Computed values

DFT (r2SCAN) predicts that Si1 W1 Zr1 in Pnma has a phonon-limited resistivity at 300 K of 30.9 μΩ cm.
DFT (r2SCAN) predicts that Al2 Co1 Hf1 in Cmcm has a phonon-limited resistivity at 300 K of 26.9 μΩ cm.
DFT (r2SCAN) predicts that PtSi2 in Pnnm has a phonon-limited resistivity at 300 K of 27.0 μΩ cm.
DFT (r2SCAN) gives CaCu5-type LaCu5 a phonon-limited resistivity at 300 K of 23.1 μΩ cm.
DFT (r2SCAN) predicts that Al3 Ca2 Pd4 in Cmce has a phonon-limited resistivity at 300 K of 28.0 μΩ cm.
DFT (r2SCAN) gives LaNi2Si in R-3m a phonon-limited resistivity at 300 K of 16.4 μΩ cm.
DFT (r2SCAN) predicts that Hf1 N2 Y1 in R-3m has a phonon-limited resistivity at 300 K of 12.4 μΩ cm.
DFT (r2SCAN) gives B4 Hf1 V1 in P6/mmm a phonon-limited resistivity at 300 K of 8.9 μΩ cm.
DFT (r2SCAN) predicts that cubic Laves phase lanthanum dialuminide in Fd-3m has a phonon-limited resistivity at 300 K of 50.1 μΩ cm.
DFT (r2SCAN) predicts that TaNbSe in P4/nmm has a phonon-limited resistivity at 300 K of 88.4 μΩ cm.